At the DFT (PBEsol) level, Sc₂Rh₄PbAl (P4/mmm) shows a frequency of the lowest Γ-point optical mode (negative values denote imaginary frequencies) of 108.8 cm⁻¹.

At the DFT (r2SCAN) level, Pb₅GeSe₃S₃ (P4/mmm) shows a frequency of the lowest Γ-point optical mode (negative values denote imaginary frequencies) of -121.6 cm⁻¹.

At the MACE-MPA-0 (machine-learned potential) level, TaFe3 (Pm-3m) shows a frequency of the lowest Γ-point optical mode (negative values denote imaginary frequencies) of 117.1 cm⁻¹.

At the PET-OMat-S (machine-learned potential) level, CsVI₆ (F4̄3m) shows a frequency of the lowest Γ-point optical mode (negative values denote imaginary frequencies) of 13.72 cm⁻¹.

At the DFT (PBEsol) level, Li2CdSiSe4 (I-42m) shows a frequency of the lowest Γ-point optical mode (negative values denote imaginary frequencies) of 52.07 cm⁻¹, a ⟨ε∞⟩ of 5.874 and an isotropically averaged refractive index n(λ → ∞) of 2.424.

At the rVV10 level, HfTiS₂Se₂ (Cm) shows a frequency of the lowest Γ-point optical mode (negative values denote imaginary frequencies) of -44.44 cm⁻¹.

According to DFT (r2SCAN), FeInF₆ (R3̄m) (remark: not the ground state) has a frequency of the lowest Γ-point optical mode (negative values denote imaginary frequencies) of -120.6 cm⁻¹.

According to DFT (PBEsol), RaPtCl6 (R-3m) has a frequency of the lowest Γ-point optical mode (negative values denote imaginary frequencies) of -42.81 cm⁻¹, a ⟨ε∞⟩ of 4.687 and an isotropically averaged refractive index n(λ → ∞) of 2.165.

At the PET-OMat-S (machine-learned potential) level, LaFeNb₂O₇Br (P4/mmm) shows a frequency of the lowest Γ-point optical mode (negative values denote imaginary frequencies) of -169.5 cm⁻¹.

According to PET-OMat-S (machine-learned potential), SnZn₂SeTe₂ (P3m1) has a frequency of the lowest Γ-point optical mode (negative values denote imaginary frequencies) of 15.47 cm⁻¹.

At the MACE-MPA-0 (machine-learned potential) level, Cd5SeTe4 (I-4m2) shows a frequency of the lowest Γ-point optical mode (negative values denote imaginary frequencies) of 28.43 cm⁻¹.

According to MACE-MPA-0 (machine-learned potential), Mg₂PdO₄ (Cmmm) has a frequency of the lowest Γ-point optical mode (negative values denote imaginary frequencies) of 129.2 cm⁻¹.

At the DFT (r2SCAN) level, KSbF₆ (potassium hexafluoroantimonate(V)) (R3̄) shows a frequency of the lowest Γ-point optical mode (negative values denote imaginary frequencies) of 90.21 cm⁻¹.

At the hybrid DFT (HSE06) level, Ti₂PbN (R3̄m) shows a frequency of the lowest Γ-point optical mode (negative values denote imaginary frequencies) of 80.41 cm⁻¹.

At the rVV10 level, CClN (Imm2) shows a frequency of the lowest Γ-point optical mode (negative values denote imaginary frequencies) of 101.3 cm⁻¹.

At the DFT (PBEsol) level, TiTaGe (P4/nmm) shows a frequency of the lowest Γ-point optical mode (negative values denote imaginary frequencies) of 106.0 cm⁻¹, a reflectance (589 nm) of 53.28 %, a RI at 589 nm of 3.584, an extinction coefficient at 589 nm of 3.110, a RI at 193 nm of 1.892 and an extinction coefficient at 193 nm of 2.509.

At the hybrid DFT (HSE06) level, Sc₄RhAu₂Ga (R3̄m) shows a frequency of the lowest Γ-point optical mode (negative values denote imaginary frequencies) of 39.21 cm⁻¹.

At the PET-OMat-S (machine-learned potential) level, TaNb₅W₄Co₂ (I4mm) shows a frequency of the lowest Γ-point optical mode (negative values denote imaginary frequencies) of 70.29 cm⁻¹.

At the MACE-MPA-0 (machine-learned potential) level, Ti6CoGa2 (P-62m) shows a frequency of the lowest Γ-point optical mode (negative values denote imaginary frequencies) of 93.03 cm⁻¹.

According to MACE-MPA-0 (machine-learned potential), K₂HgSiSSe₃ (Cm) has a frequency of the lowest Γ-point optical mode (negative values denote imaginary frequencies) of 41.88 cm⁻¹.

According to PET-OMat-S (machine-learned potential), Ti2IrRhCo2Al2 (P-4m2) has a frequency of the lowest Γ-point optical mode (negative values denote imaginary frequencies) of 128.3 cm⁻¹.

At the PET-MAD-S 1.6 (machine-learned potential) level, Zr2Pt6B (Fm-3m) shows a frequency of the lowest Γ-point optical mode (negative values denote imaginary frequencies) of 53.06 cm⁻¹.

At the PET-MAD-S 1.6 (machine-learned potential) level, In₂AlS₄ (I4̄) shows a frequency of the lowest Γ-point optical mode (negative values denote imaginary frequencies) of 63.32 cm⁻¹.

At the SevenNet-l3i5 (machine-learned potential) level, ScAu₆Zn (P4/mmm) shows a frequency of the lowest Γ-point optical mode (negative values denote imaginary frequencies) of 27.70 cm⁻¹.